Calculated properties

Within r²SCANh, Cr₂SiO₄ in Fddd is found to have a total magnetic moment per atom of 0.00 μB/atom. Within Boltzmann equation in r²SCAN+rVV10, with Mg's mass set to 69.7, Mg2Ga2S5 in P-3m1 (temperature: 300, mass of: Mg, mass: 69.7) is found to have a share of κ_lat due to interband phonon tunnelling at 300 K (r2SCAN, Boltzmann equation, mass substitution on one element) of 1.92 %, a Γ_4ph/Γ_total of heat-carrying phonons at 300 K (r2SCAN, BTE, mass of one element changed) of 7.3 %, a Λ_50 at 300 K (phonon BTE, r2SCAN, mass of one element changed) of 36.4 nm, an a-axis lattice thermal conductivity κ_lat at 300 K with mass substitution on one element (r2SCAN, phonon BTE) of 9.88 W m⁻¹ K⁻¹, a b-axis lattice thermal conductivity at 300 K (BTE, r2SCAN) with the atomic mass of one element changed of 9.88 W m⁻¹ K⁻¹ and a κ_L along c at 300 K (r2SCAN BTE, mass of one atomic species changed) of 1.26 W m⁻¹ K⁻¹. Within r2SCAN meta-GGA, cubic SnWO₄ (remark: with spin-orbit coupling) is found to have an E_compound − E_competing phases of 32 meV per atom. Within r2SCAN meta-GGA, MgZr₅N₆ in C2/m is found to have a shear elastic modulus of 164 GPa and a Young modulus of 403 GPa. Within r²SCAN+rVV10, a Tl₃AlCl₆(001) slab in Cmc2₁ is found to have an E_surf of 0.16 J/m^2. Within HSE06 hybrid DFT, Cs₂PtC₂ in P3̄m1 is found to have a total magnetic moment per atom of 0.00 μB/atom. langbeinite-type Cs₂Mg₂W₃O₁₂ was studied in r2SCAN meta-GGA, where its shear elastic modulus equals 30 GPa and its Young modulus equals 74 GPa. CuPt-ordered In₀.₅Ga₀.₅P in R3m was studied in DD-RSH-CAM with spin-orbit coupling, where its offset of the lowest direct gap above the band gap calculated with DD-RSH-CAM equals 0.00 eV. a LaNb₇O₁₂(101) slab in P2₁/c was studied in r²SCAN+rVV10, where its E_surf equals 1.80 J/m^2. a Fe₅Ni₂(001) slab in I4/mmm was studied in r2SCAN meta-GGA, where its E_surf equals 2.23 J/m^2. Within r2SCAN meta-GGA, Rh₃CuAl₂ in P4/mmm is found to have a calculated density of 9.06 g/cm³, an E_compound − E_competing phases of 29 meV per atom, a cohesion energy of 5.35 eV/atom and a density of states at the Fermi level of 0.43 per eV per atom. BaCuCl3 in P21/c was studied in r²SCAN's bands fitted to HSE06's (with spin-orbit coupling), where its bandgap of the input band structure (HSE06 with SOC) equals 4.46 eV. Within Boltzmann equation in r²SCAN, CdZn3S4 in I-42m (temperature: 300) is found to have a κ_l,avg at T = 300 K (r²SCAN) of 13.9 W m⁻¹ K⁻¹, a lattice thermal conductivity along the least conductive direction at 300 K (BTE, r2SCAN) of 13.20 W m⁻¹ K⁻¹, a lattice thermal conductivity anisotropy ratio κ_max/κ_min at 300 K (BTE, r2SCAN) of 1.08, a mean relative phonon linewidth at 300 K (BTE, r2SCAN) of 1.49 % and a Wigner coherence term as a fraction of the total lattice thermal conductivity at 300 K (r2SCAN, Boltzmann transport) of 0.91 %. Within Boltzmann equation in r²SCAN, Ba₅In₄Te₄S₇ in Imm2 is found to have a Wigner coherence term as a fraction of the total lattice thermal conductivity at 300 K (r2SCAN, Boltzmann transport) of 10.33 %, a κ_L,max/κ_L,min (r2SCAN, 300 K) of 2.92, a κ_lat along the lowest-conductivity axis (T = 300 K, r²SCAN) of 0.66 W m⁻¹ K⁻¹, a r2SCAN average phonon linewidth-to-frequency ratio at 300 K of 2.3 % and a κ_l,avg (300 K, phonon BTE, r2SCAN) of 1.15 W m⁻¹ K⁻¹. Ruddlesden–Popper Sr3V2O7 in I4/mmm was studied in r2SCAN meta-GGA, where its B_0 equals 159 GPa. Within r²SCAN, from the Fermi surface, ZrVSi in P4/nmm is found to have a directionally averaged Drude plasma energy of 3.35 eV. Within r2SCAN meta-GGA, GdTe in Fm-3m is found to have a mean atomic volume of 30.2 Å3/atom. The (101) surface of Pd3S in Cmcm was studied in r²SCAN+rVV10, where its E_surf equals 1.40 J/m^2. a BaZr₄S₈(0001) slab in R3̄m was studied in r2SCAN meta-GGA, where its work function Φ equals 2.17 eV. PbTi₂SnO₆ in Amm2 was studied in r2SCAN meta-GGA, where its total magnetic moment per atom equals 0.00 μB/atom. Within PBEsol, with the gap widened to HSE06's, AgAl3P2Te2 in P-4m2 is found to have an electronic dielectric constant with a scissor shift to the HSE06 band gap of 7.7 and a static relative permittivity ε_r with the bandgap opened to match HSE06 of 9.7. ordered ZnTe₀.₅Se₀.₅ in I4̄2d was studied in r2SCAN meta-GGA, where its B_0 equals 57 GPa. Mg₂Sn₃O₈ in P6₃mc (temperature: 300) was studied in HSE06 hybrid DFT, where its κ_L along the highest-κ_L direction (BTE, HSE06, 300 K) equals 13.70 W m⁻¹ K⁻¹, its isotropic average of κ_l at 300 K in the absence of isotopic disorder (HSE06 Boltzmann transport calculation) equals 11.74 W m⁻¹ K⁻¹, its four-phonon scattering fraction for heat-carrying phonons at 300 K (BTE, HSE06) equals 2.9 %, its HSE06 BTE mean free path Λ_50 at 50% thermal conductivity accumulation at 300 K equals 99.9 nm, its lattice thermal conductivity along the a axis at 300 K from the Boltzmann transport equation with HSE06 equals 13.70 W m⁻¹ K⁻¹ and its κ_ph,b (300 K, HSE06 BTE) equals 13.70 W m⁻¹ K⁻¹. MgBeTe₂ in I4̄2d was studied in PBEsol, with the gap widened to HSE06's, where its electronic dielectric constant with a scissor shift to the HSE06 band gap equals 6.0 and its static relative permittivity ε_r with the bandgap opened to match HSE06 equals 8.3.